InGaZnO$_{4}$ in the amorphous phase, O atom (bonded to 2 Ga and 2 Zn at 1.88 to 2.07 Å), non-defective cell, melt-quench realization 4; LAK on r2SCAN geometries (remark: such values missed their lab check; a learned potential made the glass); oxygen-17 quadrupolar coupling C_Q 3.82 MHz